Simulation summary

Calculations on Cu1 F4 Ni1 (space group Cmmm, #65) (+3% [100] uniaxial strain) with WC yield a net spin moment of 0.4 Bohr magnetons per atom.